First-principles data

[r2SCAN+rVV10] aminated monoclinic HfO2(001), with 3.8 bridging NH2 and 3.8 bridging OH per nm², surface Hf atom (bonded to 5 O and N, and to F of the adsorbate; 1.2 Å below the adsorbate-free surface's top heavy atom) beside intact adsorbed MoF6, coverage 0.95 per nm² (remark: the surface is metastable, as it has a lower form; at best metastable, as a reacted form is lower): shortest bond length Hf-O = 2.00 Å, longest bond length Hf-O = 2.28 Å, bond length Hf-N = 2.22 Å, bond length Hf-F (to the adsorbate) = 2.17 Å